Calculated properties

At the r²SCAN level, the (100) surface of RhRuS4 (space group P21/c) (ending in S over Rh) shows a vacuum work function of 4.71 eV. According to r²SCAN, a (110) slab of Au1 Ni4 Yb1 (space group No. 216) (YbNi₂Au termination above 2 Ni) has a vacuum work function of 3.67 eV. According to r²SCAN, the (10-11) surface of NiAs-type PtSb (space group P63/mmc) (ending in half a plane of Pt over Sb) has a vacuum work function of 4.63 eV. At the r²SCAN level, a (302̄) slab of Ir1 La4 O7 (space group No. 12) (2 O (out of La₂IrO₇) termination above La, LaIrO₄ (out of La₂IrO₇) and La) shows a vacuum work function of 3.49 eV.